Computed values

Within DFT-HSE06, tetragonal CeMg(PO4)2 (I-4m2) is found to have a theoretical Eg (direct) of 3.46 eV and a theoretical Eg (with SOC) of 3.28 eV.